| Compound | Theory | Remark | Result |
|---|---|---|---|
| amorphous As44Ga20Se36 | r2SCAN+rVV10 | a learned potential made the glass; its conductivities tend to be high | κ_min (Cahill-Pohl, 300 K) 0.36 W/(m·K); Cahill-Pohl minimum thermal conductivity at high temperature 0.37 W/(m·K); longitudinal sound velocity 2.80 km s⁻¹; transverse sound velocity 1.54 km s⁻¹ |
| glassy As–Te–Se (5 at.% As, 25 at.% Te and 70 at.% Se) | r2SCAN+rVV10 | a learned potential made the glass | density ρ 4.67 g/cm3 |